DFT results

crystal & space group & system & functional & remark & result \\
\hline
CaZn2Al2 & I4/mmm, no. 139 & J ⟂ [010] within the (100) surface plane, single crystal, Fuchs-Sondheimer-type diffuse surfaces with p = 0 & r²SCAN + a Boltzmann size-effect model & not checked against measurements; its bulk resistivity comes from a calculation that missed its lab check & square-wire resistivity at 295 K and 5 nm linewidth 26.1 micro-ohm cm; square-wire resistivity at 295 K and 10 nm linewidth 18.8 micro-ohm cm; square-wire resistivity at 295 K and 20 nm linewidth 14.7 micro-ohm cm \\
methylated amorphous SiO2 (a model of SiOCH), with 2.8 Si-CH3 and 1.4 OH per nm² & - & reaction O-H* + RuCp2 → O-Ru(C5H5)* + CpH (RuCp2 = bis(cyclopentadienyl)ruthenium) at a full inhibitor layer of bis(dimethylamino)dimethylsilane (bound by SiMe2(NMe2)2 + H* → SiC4H12N* + C2H7N; 0.7 per nm²), 1.45 nm² cell & r²SCAN+rVV10 & one patch of a glass that a learned potential made; the slab may have a lower form & partial charge of the reacting O atom at the transition state from Bader analysis -1.44 e; partial charge of the reacting H atom at the transition state from Bader analysis 0.41 e; partial charge of the reacting Ru atom at the transition state from Bader analysis 0.82 e; partial charge of the reacting C atom at the transition state from Bader analysis -0.17 e \\
Sc-substituted wurtzite AlN (27.1% cation-site substitution) & - & film orientation (0001), 0% biaxial strain, single quasi-random Al35Sc13N48 supercell, lowest unconstrained path located for switching 48 formula units & HSE06 on r²SCAN+rVV10 geometries & - & calculated energy band gap (at the transition state) 4.12 eV \\
a-InGaZnO4 obtained at a quenching rate of 3 K ps⁻¹ & - & O atom (bonded to 1 In, 1 Ga and 1 Zn; to 1 In, 1 Ga and 2 Zn without the defect; 2.69 Å from the defect) at an O vacancy (charge +2; the missing O was bonded to 1 In, 1 Ga and 1 Zn; nearest metals Zn at 2.3 Å, Zn at 2.8 Å, Ga at 3.0 Å, Ga at 3.0 Å and In at 3.2 Å) & HSE06 on r²SCAN geometries & such values missed their lab check; a learned potential made the glass & ¹⁷O NMR quadrupolar coupling parameter C_Q 4.73 MHz \\
amorphous In-Ga oxide (In:Ga = 1:1) & - & Ga atom (with a share of the trapped electrons; neighbours O at 1.84, 1.94, 2.04 and 2.12 Å; nearest metal In at 2.76 Å; 1.73 Å from the defect) at an O vacancy (charge 0; the missing O was bonded to 3 In and 1 Ga; nearest metals Ga at 1.7 Å, In at 2.0 Å, In at 2.5 Å, In at 2.7 Å and In at 3.2 Å) & DFT (r2SCAN) & not checked against measurements; a learned potential made the glass; it may ionize in a larger cell; with the core hole its sign may differ & Ga 1s BE shift (initial state only) vs. mean Ga BE of the defect-free film -0.04 eV; ΔE_B(Ga 1s, initial state) with respect to the same site in the defect-free cell 0.16 eV \\
step AlBr(ad) + H(ad) → HBr(ad) + Al(ad) on the W (110) facet & - & - & optB88-vdW//rev-vdW-DF2 & the same calculation in rev-vdW-DF2 missed its lab check; probably too high; no saddle, and the path may rise further & E_max(proposed path) − ΣE(separately adsorbed reactants) 2.25 eV \\
a-HfO2 (6.7 OH/nm²) & - & reaction O-H* + SiMe2(tBu)(NMe2) → O-SiMe2(tBu)* + HNMe2 (SiMe2(tBu)(NMe2) = (tert-butyl)(dimethylamino)dimethylsilane), simulation cell cross-section 1.19 nm² & optB88-vdW//r²SCAN+rVV10 & r2SCAN+rVV10 missed its lab check on barriers; one patch of a glass that a learned potential made & barrier height measured from the adsorbed state 1.27 eV; ΔE_TS (vs. separated reactants) 0.01 eV \\
non-crystalline In–Ga–Zn oxide with [In]:[Ga]:[Zn] = 2:2:1 & - & Zn atom (bonded to 4 O; to 5 O without the defect; 2.48 Å from the defect) at interstitial H (charge -1; as H on metal; nearest metals Ga at 1.6 Å, Ga at 2.4 Å, Zn at 2.5 Å, Zn at 3.0 Å and In at 3.5 Å) & HSE06 on r²SCAN geometries & such values missed their lab check; a learned potential made the glass; usually not the lowest form at this charge; includes a lasting rearrangement of the glass & C_Q (e²qQ/h) of ⁶⁷Zn -31.2 MHz \\
F on O's site in amorphous In-Ga-Zn oxide (In:Ga:Zn = 3:1:1) & - & charge +1, as a fluoride ion, with F bonded to Ga at 2.20 Å, In at 2.31 Å, In at 2.48 Å, In at 2.49 Å & DFT (r2SCAN) & a learned potential made the glass & highest harmonic vibrational frequency of the defect atoms (host fixed) 298 cm^-1; Bader charge on that F atom -0.82 e \\
decomposition of adsorbed Al(CH3CH(CH3)O)Cl to adsorbed AlCl and CH3CH(CH3)O on the aluminum-terminated (110) surface of γ-TiAl & - & - & harmonic transition-state theory on RPBE//rev-vdW-DF2 & - & log10(k_f/s⁻¹) at 200 °C 4.4; log10(k_f/s⁻¹) at 300 °C 5.8; log10(k_f/s⁻¹) at 400 °C 6.8; log10 of the site-normalized backward rate constant in s⁻¹ at unit coverages, 300 °C 8.5 \\
SiCl4 adsorbed on amorphous Si3N4 with 4.3 F and 4.3 NH per nm² & - & molecular adsorption, coverage 0.86 nm⁻² & RPA@PBEsol//r²SCAN+rVV10 & not checked against measurements; one small patch, and a learned potential made the glass; the surface is metastable, as it has a lower form & ΔE_ads (negative means binding) -0.33 eV \\
CaAg2Ge2 & I4/mmm, no. 139 & r2SCAN-optimized geometry & DFT (r2SCAN) & - & G/A (ballistic) across (001) 0.558 ×10¹⁵ S/m²; G/A (ballistic) across (100) 0.422 ×10¹⁵ S/m²; G/A (ballistic) across (110) 0.441 ×10¹⁵ S/m²; G/A (ballistic) across (101) 0.450 ×10¹⁵ S/m²; G/A (ballistic) across (111) 0.446 ×10¹⁵ S/m² \\
gas-phase ion-pair formation e⁻ + Si(vinyl)2 → Si(vinyl)⁺ + C2H3⁻ + e⁻ & - & - & CCSD(T)//ωB97X-D3(BJ) & not checked against measurements & thermochemical reaction threshold ΔE(0 K) 9.77 eV \\
H-elimination step cyclo[CH2CH2CH2CH2CH2CH]* → cyclo[CH2CH2CH2CH2CHCH]* + H* on an Ru(10-11) slab & - & - & RPBE//rev-vdW-DF2 & not checked against measurements & ΔE of reaction with adsorbates at infinite separation -0.61 eV \\
Sr4Hf3O10 member of the Ruddlesden-Popper homologous series & - & zero-stress P21/c geometry, axes as in the high-symmetry RP parent cell, a ≤ b & DFT (LDA) & not checked against measurements; the Ruddlesden-Popper cell can't hold tilts that may lower it & average cation–anion–cation bond angle between linked octahedra 156.8 °; largest deviation of α, β or γ from 90° 0.3 ° \\
gas-phase reaction RuCpI(CO)2 → RuI(CO)2 + Cp & - & - & PBE0-D3(BJ) & not checked against measurements & bond-breaking enthalpy at 298 K 357.8 kJ mol⁻¹; ΔS(298 K, 1 bar) for the reaction 221 J/(mol K) \\
Si(100)-(2×1), with one F on each dimer atom & - & one impact of a neutral 15 eV Ar atom, incident along the normal, aimed at a point 0.1 Å from the highest Si atom, on a line that passes 0.59 Å from F 1.5 Å above the top and 0.10 Å from Si at the top, slab at 0 K & r²SCAN molecular dynamics & one trajectory, not a mean & final E_k(remaining atoms) at t = 352 fs 3.73 eV; rise in the system's potential energy when the run ends at 352 fs 7.06 eV; energy transferred to the surrounding solid, modelled by damping, over the full 352 fs trajectory 3.72 eV \\
hcp Co & - & Ta–vacancy pair moving on the Co sublattice, path: the lowest for long-range travel & RPBE & - & activation barrier for hopping 0.98 eV \\
wurtzite GaN & P63mc, no. 186 & antisite Ga on the N sublattice, total spin moment of 2 μB in the +2 charge state and 3 μB in the +1 charge state & HISS & - & mass-weighted displacement ΔQ between charge states +2 and +1 2.89 amu^½ Å; maximum atomic displacement between charge states +2 and +1 0.29 Å \\
ZB InP & - & P vacancy, charge 0, spin 1/2, about D2d symmetry, nucleus: P with 4 In at 2.56 Å, 6.54 Å from the atom with the most spin, mean of 8 alike & hybrid DFT (HSE06) & this charge is never the stable one; a mean over unlike nuclei or directions; the isotropic part lacks core polarization & ³¹P HFC A_xx (principal value of smallest magnitude) 14.7 MHz; ³¹P hyperfine parameter A_yy (principal value of intermediate magnitude) 14.9 MHz; ³¹P HFC A_zz (principal value of largest magnitude) 21.3 MHz \\
P-for-Se substitution in suspended single-layer SnSe with puckered (phosphorene-like) structure & - & - & hybrid DFT (HSE06) & such sites, shapes and spins missed their lab check & total spin magnetization for charge state +1 0.0 Bohr magnetons; d(P–Se) to the nearest neighbour at q = +1 2.33 Å; Q_B(P) at q = +1 -0.63 e; total spin magnetization for charge state -1 0.0 Bohr magnetons; d(P–Sn) to the nearest neighbour at q = -1 2.58 Å; Q_B(P) at q = -1 -1.13 e \\
three-step thermal ALD of MoSi2 with MoO2Br2, SiH4 and H2 pulses, in that order, on Si-terminated tetragonal MoSi2(112) & - & doses: 10 Pa for 2 s then 100 Pa for 10 s then 100 Pa for 10 s, with 5 s purges & a mean-field microkinetic model on optB88-vdW//rev-vdW-DF2 (worse than guessing on published processes) & this model missed its lab check; some by-products' volatility is assumed; saturation is unsure, as dense layers rebuild the surface; no growth of MoSi2, with solid SiO2 favoured; that may be false, as this functional puts deposition too far uphill & net Mo GPC at 100 °C 0.00 atoms/nm²; net Si GPC at 100 °C 0.00 atoms/nm²; net Mo GPC at 300 °C 0.00 atoms/nm²; net Si GPC at 300 °C 0.00 atoms/nm²; net Mo GPC at 400 °C 0.00 atoms/nm²; net Si GPC at 400 °C 0.00 atoms/nm² \\
isolated neutral Ru–Lu atom pair & - & lowest electronic state found, head-on collision, vs. center-of-mass energy & scalar-relativistic ωB97M-V & not checked against measurements & minimum internuclear distance at a collision energy of 1 eV 1.730 Å; minimum internuclear distance at a collision energy of 3 eV 1.664 Å; minimum internuclear distance at a collision energy of 10 eV 1.531 Å; minimum internuclear distance at a collision energy of 30 eV 1.361 Å; minimum internuclear distance at a collision energy of 100 eV 1.139 Å; minimum internuclear distance at a collision energy of 300 eV 0.928 Å \\
ion-pair production in the gas phase (e + GeCl(NH2)2 → Ge(NH2)2⁺ + Cl⁻ + e) & - & - & r²SCAN-D4//ωB97X-D3(BJ) & not checked against measurements & thermochemical reaction threshold ΔE(0 K) 7.14 eV \\